Calculated properties

mBEEF run on LuPd2Sb [Fm-3m] finished: formation energy = -1.0 eV/atom
r2SCAN meta-GGA run on Fe2PtMn3Ni2 [R3m, No. 160] (remark: doubtful) finished: formation energy = 0.0 eV/atom
DFT-LDA run on RuCo3GeSi3 [R3, No. 146] (remark: doubtful: it includes the strain energy of another functional's geometry) finished: formation energy = -0.6 eV/atom
DFT-LDA run on KU2Te6 [Immm, No. 71] (remark: doubtful: it includes the strain energy of another functional's geometry) finished: formation energy = -0.6 eV/atom
SevenNet-l3i5 (machine-learned potential) run on GeBi2Se4 [I-4m2] finished: formation energy = -0.2 eV/atom
DFT (PBEsol) run on Be2Cd3Se4Te [Imm2, No. 44] finished: formation energy = -0.5 eV/atom
DFT-LDA run on Mn2InGa [P4/mmm] finished: formation energy = 0.2 eV/atom
rMS-RPBEl run on Mn3Al5 [P4/mmm, No. 123] finished: formation energy = -0.2 eV/atom
DFT-LDA run on W3S2Te4 [P3m1, No. 156] (remark: doubtful: it includes the strain energy of another functional's geometry) finished: formation energy = -0.3 eV/atom
HSE06 hybrid DFT run on SrMg4Ag5 [P4/mmm, No. 123] finished: formation energy = -0.2 eV/atom
DFT-LDA run on VTaSiC3 [P3m1, No. 156] (remark: doubtful: it includes the strain energy of another functional's geometry) finished: formation energy = 0.1 eV/atom
DFT-LDA run on SnHfReS6 [P3m1, No. 156] (remark: doubtful: it includes the strain energy of another functional's geometry) finished: formation energy = -0.8 eV/atom
r2SCAN meta-GGA run on Ti2VIr2CoAl2 [I222, No. 23] finished: formation energy = -0.9 eV/atom
LAK run on RuSi [Pmmn, No. 59] (remark: doubtful: it includes the strain energy of another functional's geometry) finished: formation energy = -0.5 eV/atom [experiment: RuSi (phase not stated): formation enthalpy -0.347 eV/atom (298 K)]
rVV10 run on TiSn3SSe7 [P3m1, No. 156] finished: formation energy = -0.5 eV/atom
r2SCAN meta-GGA run on Cd2Mg4S5Se [P3m1, No. 156] finished: formation energy = -1.3 eV/atom